DFT results

Within phonons alone in r2SCAN, at 300 K, LiMg2Ag [P4/mmm] is found to have a mean free path of electrons at 300 K in r2SCAN of 18.6 nm.